DD-r2SCANH predicts that neutral interstitial copper in NaSrRhF₆ (P312, No. 149) (27-atom cell) has a calculated largest energy gap near the Fermi level of 6.388 eV, a calculated highest occupied to lowest unoccupied eigenvalue gap of 6.388 eV, a net spin magnetic moment per cell of 1 Bohr magnetons and a largest local magnetic moment (spin contribution) of 0.589 Bohr magnetons.